With r2SCAN, we obtain for O at the Σ5 (310)[001] symmetric tilt grain boundary of Cu (fcc) (with 1.24 solute atoms per square nanometre) (remark: this method missed its lab check) a segregation energy at the most stable site, relative to the most stable site in bulk Cu (negative = bound) of -1.06 eV.